First-principles data

HSE06 predicts that Zr3Mn3Ir3SiGe2 (Imm2) has a mean distance from Si to its 8 nearest neighbours of 2.642 Å.